Simulation summary

With r2SCAN meta-GGA, we obtain for tetragonal In4 Pd1 Pt3 Sr2 (P-4m2, tetragonal) a density of 9.40 g/cm³.
With r2SCAN meta-GGA, we obtain for GeAs4S8 (F-43m) (remark: elastically unstable) a density of 3.53 g/cm³.
With r2SCAN meta-GGA, we obtain for tetragonal Cu1 P3 Pd4 Y2 (P-4m2, tetragonal) a density of 7.54 g/cm³.
With r2SCAN meta-GGA, we obtain for monoclinic Al5 Zn7 (C2/m, monoclinic) a density of 5.14 g/cm³.
Calculations on RbCrCl3 (P-1) with r2SCAN+U+rVV10 yield a density of 3.12 g/cm³.
Calculations on LiNb2O4 (Pnnm) with r2SCAN meta-GGA yield a density of 5.44 g/cm³.
With r2SCAN meta-GGA, we obtain for tetragonal Ag5 F8 Sr1 (I-4m2, tetragonal) a density of 6.20 g/cm³.
Calculations on tetragonal Bi1 La1 O1 Se2 (P4/nmm, tetragonal) with r2SCAN+rVV10 yield a density of 6.97 g/cm³.
With r2SCAN meta-GGA, we obtain for HfPd3Zn2 (P-3m1) a density of 11.3 g/cm³.
Calculations on orthorhombic Bi2 Ga2 Sc5 (Cmce, orthorhombic) with r2SCAN meta-GGA yield a density of 6.28 g/cm³.
Calculations on PuPO (Cmcm) with r2SCAN meta-GGA yield a density of 9.75 g/cm³.
With r2SCAN+rVV10, we obtain for orthorhombic C6H4F2O (P2_12_12_1, orthorhombic) a density of 1.72 g/cm³.